Calculated properties

(110) InAc₂Te surface in Fm-3m
functional: DFT (r2SCAN)
work function: 3.43 eV

(221) ordered Nb₃In₀.₅Al₀.₅ surface in Pm-3
functional: DFT (r2SCAN)
work function: 3.93 eV

Y2Sc2Ga2O in I4/mmm, (001) surface
functional: DFT (r2SCAN)
work function: 3.02 eV

(02-21) GaFe₈ surface in R-3
functional: DFT (r2SCAN)
work function: 3.97 eV

La2Ni21B6 in Fm-3m, (100) surface
functional: DFT (r2SCAN)
work function: 2.97 eV

(201) Zr₂Hf₂N₃ surface in C2/m
functional: DFT (PBEsol)
work function: 3.48 eV

(103) Ag₄Ba surface in C2/m
functional: DFT (r2SCAN)
work function: 3.41 eV

(116) Fe₃Mn₂Ge surface in I4₁/amd
functional: DFT (r2SCAN)
work function: 4.49 eV